DFT results

SrZnIn2 [Cmcm] / DFT-r2SCAN / optical dielectric constant (real part, 633 nm) -1.2 / ε″(633 nm) 31
Hf$_{2}$Se$_{3}$ [C2/c] / DFT-r2SCAN / optical dielectric constant (real part, 633 nm) -1.3 / ε″(633 nm) 4.2
ScTi$_{2}$Sn [Cmcm] / DFT-r2SCAN / optical dielectric constant (real part, 633 nm) 1.4 / ε″(633 nm) 25
Ni$_{3}$CdN [Pm$\bar{3}$m] / DFT-r2SCAN / optical dielectric constant (real part, 633 nm) 3.2 / ε″(633 nm) 11
PtZnAl$_{4}$ [I4$_{1}$/amd] / DFT-r2SCAN / optical dielectric constant (real part, 633 nm) -1.9 / ε″(633 nm) 6.5
Cu$_{2}$F$_{3}$ [Imm2] / r2SCAN+U / optical dielectric constant (real part, 633 nm) 2.9 / ε″(633 nm) 0.99
Ti$_{3}$Al$_{5}$ [I4/mmm] / DFT-r2SCAN / optical dielectric constant (real part, 633 nm) -1.3 / ε″(633 nm) 24
Ti$_{2}$NbZn$_{3}$ [P4/mmm] / DFT-r2SCAN / optical dielectric constant (real part, 633 nm) 2.3 / ε″(633 nm) 19
Y2MgGeC [P4/mmm] / DFT-r2SCAN / optical dielectric constant (real part, 633 nm) 12 / ε″(633 nm) 17
TaPtAl [I4mm] / DFT-r2SCAN / optical dielectric constant (real part, 633 nm) 1.9 / ε″(633 nm) 27
Ba$_{2}$GaBiP [P2$_{1}$/m] / r2SCAN+rVV10 / optical dielectric constant (real part, 633 nm) 6.9 / ε″(633 nm) 6.2
Sc$_{3}$NiPt$_{2}$ [P$\bar{3}$m1] / DFT-r2SCAN / optical dielectric constant (real part, 633 nm) -4.4 / ε″(633 nm) 7.0
Y$_{2}$NiIr [Fm$\bar{3}$m] / DFT-r2SCAN / optical dielectric constant (real part, 633 nm) -3.1 / ε″(633 nm) 10
Nb$_{3}$B$_{4}$ [Immm] / DFT-r2SCAN / optical dielectric constant (real part, 633 nm) 1.2 / ε″(633 nm) 18
Sr$_{2}$InPbP [P2$_{1}$/m] / r2SCAN+rVV10 / optical dielectric constant (real part, 633 nm) 7.8 / ε″(633 nm) 16
Ca$_{10}$Pt$_{7}$Ge$_{3}$ [P6$_{3}$/mcm] / DFT-r2SCAN / optical dielectric constant (real part, 633 nm) -6.4 / ε″(633 nm) 16
Y$_{8}$PSe$_{4}$S$_{3}$ [R$\bar{3}$m] / DFT-r2SCAN / optical dielectric constant (real part, 633 nm) -5.6 / ε″(633 nm) 5.0
Mg$_{4}$TaPt$_{5}$ [P4/mmm] / DFT-r2SCAN / optical dielectric constant (real part, 633 nm) -8.7 / ε″(633 nm) 16
Mn$_{2}$FeAl [P4mm] / DFT-r2SCAN / optical dielectric constant (real part, 633 nm) -1.4 / ε″(633 nm) 23
LaNiRuP2 [I-4m2] / DFT-r2SCAN / optical dielectric constant (real part, 633 nm) 0.59 / ε″(633 nm) 15
Y$_{5}$Ag$_{4}$In [P4/mmm] / DFT-r2SCAN / optical dielectric constant (real part, 633 nm) -3.2 / ε″(633 nm) 11
In$_{5}$Ga$_{2}$Sn$_{5}$ [C2/m] / DFT-r2SCAN / optical dielectric constant (real part, 633 nm) -41 / ε″(633 nm) 22
Y$_{2}$Au$_{4}$Zn$_{5}$ [Fmmm] / DFT-r2SCAN / optical dielectric constant (real part, 633 nm) -11 / ε″(633 nm) 21
YNi2Si [P63/mmc] / DFT-r2SCAN / optical dielectric constant (real part, 633 nm) -3.0 / ε″(633 nm) 15